DFT results

Within r2SCAN meta-GGA, the Pt-Cu compound Pt$_{2}$Cu (P-3m1, no. 164) is found to have a total magnetic moment per atom of 0.0 Bohr magnetons per atom.
spinel dicobalt titanate (Fd-3m, no. 227) was studied in r2SCAN meta-GGA, where its total magnetic moment per atom equals 0.9 Bohr magnetons per atom.
Pb$_{2}$TiO$_{4}$ (lead titanium oxide) (Pnma, no. 62) was studied in r2SCANh, where its total magnetic moment per atom equals 0.0 Bohr magnetons per atom.
thortveitite-type cadmium diarsenate was studied in r2SCAN+rVV10, where its total magnetic moment per atom equals 0.0 Bohr magnetons per atom.
Within r2SCAN meta-GGA, CrCuAl (P4/nmm) is found to have a total magnetic moment per atom of 0.0 Bohr magnetons per atom.
Cr3Ni (Cmmm) was studied in r2SCAN meta-GGA, where its total magnetic moment per atom equals 0.0 Bohr magnetons per atom.
Within r2SCANh, ZrBe$_{16}$Ge$_{15}$As$_{32}$ (P-4, no. 81) is found to have a total magnetic moment per atom of 0.0 Bohr magnetons per atom.
Within r2SCAN meta-GGA, SrCu$_{2}$S$_{2}$ (strontium copper sulfide) (I4$_{1}$/amd, no. 141) is found to have a total magnetic moment per atom of 0.0 Bohr magnetons per atom.
C$_{6}$H$_{4}$O$_{4}$N$_{2}$ (P2$_{1}$/c, no. 14) was studied in r2SCAN+rVV10, where its total magnetic moment per atom equals 0.0 Bohr magnetons per atom.
Ag$_{4}$SnSe$_{5}$ (silver tin selenide) (P1, no. 1) was studied in r2SCANh, where its total magnetic moment per atom equals 0.0 Bohr magnetons per atom.
Within r2SCAN+rVV10, monoclinic Cd2Ge2SbAs3 (C2) is found to have a total magnetic moment per atom of 0.0 Bohr magnetons per atom.
the Sr-Mg-Pt compound SrMg$_{5}$Pt$_{2}$ (Immm, no. 71) was studied in r2SCAN+rVV10, where its total magnetic moment per atom equals 0.0 Bohr magnetons per atom.